DFT results

crystal; case; functional; remark; result
SrO in the rock-salt structure with Be occupying 1 of the 16 Sr sites in the cell; R3m structure at its equilibrium lattice parameters; r2SCAN+rVV10; not checked against measurements; "mean bond length of Sr 2.552 Å; shortest bond of Sr 2.348 Å; effective coordination number of Sr 5.8; largest displacement of Sr from its ideal site 0.16 Å; mean bond length of Be 1.622 Å; shortest bond of Be 1.622 Å"
Ruddlesden-Popper-type Sr4Hf3O10; coherently strained (001) film, biaxial ε∥ = -2%, P21/c symmetry; r2SCAN+rVV10; "not checked against measurements; the Ruddlesden-Popper cell can't hold tilts that may lower it"; "mean bond length of Sr 2.664 Å; shortest bond of Sr 2.459 Å; effective coordination number of Sr 7.6; largest displacement of Sr from its ideal site 0.14 Å; mean bond length of Hf 2.064 Å; shortest bond of Hf 2.044 Å"